Calculated properties

Within r2SCAN, Nb₂SrRbO₆ in P4/mmm is found to have a crystal density of 5.75 g/cc, an energy above the convex hull of competing phases of -16 meV/atom, an E_coh of 6.19 eV per atom and a D(EF) of 0.18 per eV per atom.